DFT results

- rock salt TaC, (001) slab, t_film = 17.9 Å: DFT-PBE mean distance to the nearest neighbour 2.202 Å, distance between the film's outermost nuclei 15.83 Å, shortest distance between two atoms 2.100 Å
- GaAl2N3 [P3m1], (11-20) surface, 4.7 Å film: DFT-PBEsol mean distance to the nearest neighbour 1.831 Å, distance between the film's outermost nuclei 3.289 Å, shortest distance between two atoms 1.788 Å
- Cs2GeCl6 [Fm-3m], (111) slab, t_film = 5.7 Å: DFT (LDA) mean distance to the nearest neighbour 2.551 Å, distance between the film's outermost nuclei 2.734 Å, shortest distance between two atoms 2.298 Å
- In2Al5 [C2/m], (100) slab, t_film = 13.4 Å: DFT (LDA) mean distance to the nearest neighbour 2.790 Å, distance between the film's outermost nuclei 12.69 Å, shortest distance between two atoms 2.671 Å
- MgAu2SiS4 [Pmn21], two-dimensional crystal, 1 ML: PBE+D3(BJ) mean distance to the nearest neighbour 2.237 Å, height between the outermost atoms 5.078 Å, lattice constant a 6.310 Å, lattice constant b 7.533 Å
- cubic BAs [F-43m], (110) slab, t_film = 5.1 Å: DFT-PBE mean distance to the nearest neighbour 2.055 Å, distance between the film's outermost nuclei 3.804 Å, shortest distance between two atoms 2.041 Å
- β-LiAl [Fd-3m], (110) surface, 4.5 Å film: DFT-PBE mean distance to the nearest neighbour 2.697 Å, distance between the film's outermost nuclei 2.607 Å, shortest distance between two atoms 2.634 Å
- PbCdSSe [P3m1], (11-20) surface, 6.1 Å film: DFT-r2SCAN mean distance to the nearest neighbour 2.610 Å, distance between the film's outermost nuclei 4.225 Å, shortest distance between two atoms 2.476 Å
- TiSnS4 [Imma], (110) slab, t_film = 10.2 Å: DFT-PBE mean distance to the nearest neighbour 2.396 Å, distance between the film's outermost nuclei 8.437 Å, shortest distance between two atoms 2.290 Å
- TiW [Cmmm], (010) slab, t_film = 6.8 Å: DFT-PBEsol mean distance to the nearest neighbour 2.676 Å, distance between the film's outermost nuclei 4.546 Å, shortest distance between two atoms 2.636 Å
- tetradymite-type Sb2SeTe2 [R-3m], sheet, 2 layers: PBE+D3(BJ) mean distance to the nearest neighbour 2.984 Å, height between the outermost atoms 16.87 Å, mean spacing of the layers 9.820 Å
- L10 PdPt [P4/mmm], (110) surface, 5.8 Å film: DFT-r2SCAN mean distance to the nearest neighbour 2.718 Å, distance between the film's outermost nuclei 4.050 Å, shortest distance between two atoms 2.686 Å
- YRu2Si2 [I4/mmm], (100) slab, t_film = 6.2 Å: DFT-r2SCAN mean distance to the nearest neighbour 2.496 Å, distance between the film's outermost nuclei 4.183 Å, shortest distance between two atoms 2.322 Å
- ordered Ga0.75Al0.25Sb [Cm], (010) slab, t_film = 4.3 Å: DFT-PBEsol mean distance to the nearest neighbour 2.611 Å, distance between the film's outermost nuclei 2.826 Å, shortest distance between two atoms 2.603 Å
- VGe2Sb [R3m], (11-20) slab, t_film = 3.6 Å: DFT-PBEsol mean distance to the nearest neighbour 2.409 Å, distance between the film's outermost nuclei 2.877 Å, shortest distance between two atoms 2.318 Å
- FeCoPd [I4mm], (100) surface, 4.2 Å film: DFT-PBE mean distance to the nearest neighbour 2.413 Å, distance between the film's outermost nuclei 3.407 Å, shortest distance between two atoms 2.272 Å
- TiNbO4 [Cmmm], (010) slab, t_film = 3.4 Å: DFT-PBE mean distance to the nearest neighbour 1.954 Å, distance between the film's outermost nuclei 2.549 Å, shortest distance between two atoms 1.945 Å
- TaNb2N3 [Cm], (010) slab, t_film = 8.8 Å: DFT-PBEsol mean distance to the nearest neighbour 2.138 Å, distance between the film's outermost nuclei 7.186 Å, shortest distance between two atoms 2.026 Å
- Co3Ag [I4/mmm], (100) slab, t_film = 7.4 Å: DFT-PBE mean distance to the nearest neighbour 2.461 Å, distance between the film's outermost nuclei 6.322 Å, shortest distance between two atoms 2.391 Å
- Fe5Co [Cmmm], (010) slab, t_film = 17.9 Å: DFT-PBEsol mean distance to the nearest neighbour 2.411 Å, distance between the film's outermost nuclei 15.84 Å, shortest distance between two atoms 2.395 Å
- corundum-type In2O3 [R-3c], (10-11) surface, 9.2 Å film: DFT-PBE mean distance to the nearest neighbour 2.085 Å, distance between the film's outermost nuclei 8.923 Å, shortest distance between two atoms 2.009 Å
- SrC2-I, (110) slab, t_film = 8.7 Å: DFT-r2SCAN mean distance to the nearest neighbour 1.764 Å, distance between the film's outermost nuclei 5.815 Å, shortest distance between two atoms 1.255 Å
- W4Re [R-3m], (0001) slab, t_film = 4.5 Å: DFT-PBEsol mean distance to the nearest neighbour 2.481 Å, distance between the film's outermost nuclei 3.180 Å, shortest distance between two atoms 2.427 Å
- zinc blende GaN [F-43m], (110) slab, t_film = 6.4 Å: DFT-PBEsol mean distance to the nearest neighbour 1.886 Å, distance between the film's outermost nuclei 4.831 Å, shortest distance between two atoms 1.846 Å